## TlHgF2 in I4/mmm
HSE06 results
calculated electronic band gap: 2.57 eV

## trigonal LiI in #156
HSE06 results
calculated electronic band gap: 4.23 eV
experiment: LiI (Fm-3m): band gap 5.9 eV

## tetragonal Mg4Co2TiO8 in #139
r2SCAN+U results
calculated electronic band gap: 2.95 eV

## Fe3MoO6 in R3
HSE06 results
calculated electronic band gap: 1.07 eV